Computed values

The etch step (*Ge)2GeF2 + HF(g) → (*Ge)GeF3 + *GeH (HF breaking the Ge-Ge back bond; once the site has reacted with 1 F2) on Si0.5Ge0.5(100)-(2×1), with one F on each dimer atom (1.22 nm² cell) was studied in transition-state theory on r2SCAN+rVV10 (remark: this method missed its lab check on barriers; one random arrangement of the alloy), where its log10 of the rate per vacant site in s⁻¹ for barrier crossing from the gas phase, 1 Torr and 25 °C equals -17.9, its log10 of the rate per vacant site in s⁻¹ for barrier crossing from the gas phase, 1 Torr and 250 °C equals -9.0, its log10 of the rate per vacant site in s⁻¹ for barrier crossing from the gas phase, 1 Torr and 600 °C equals -4.1, its log10 of the kinetic constant in s⁻¹ for the adsorbed molecule passing over the barrier at 25 °C equals -16.8, its log10 of the kinetic constant in s⁻¹ for the adsorbed molecule passing over the barrier at 250 °C equals -4.1 and its log10 of the kinetic constant in s⁻¹ for the adsorbed molecule passing over the barrier at 600 °C equals 2.6.

The reaction SiCl2(g) + H* → SiHCl2* (insertion in a surface bond) at a surface Si atom on H-covered Si(001)-2×1, strained by −3.0% in its plane (2.22 nm² cell) was studied in transition-state theory on HSE06-D3(BJ)//r2SCAN+rVV10 (remark: not checked against measurements), where its log₁₀ of the rate of crossing the barrier from the gas, per free site, in s⁻¹, at p = 1 Torr and T = 400 °C equals 2.3, its log₁₀ of the rate of crossing the barrier from the gas, per free site, in s⁻¹, at p = 1 Torr and T = 600 °C equals 2.2, its log₁₀ of the rate of crossing the barrier from the gas, per free site, in s⁻¹, at p = 1 Torr and T = 800 °C equals 2.1, its log₁₀ of the rate of crossing the barrier from the gas, per free site, in s⁻¹, at p = 1 Torr and T = 1000 °C equals 2.1, its log10[k(400 °C)/s⁻¹], starting from the adsorbed state equals 7.5 and its log10[k(600 °C)/s⁻¹], starting from the adsorbed state equals 8.6.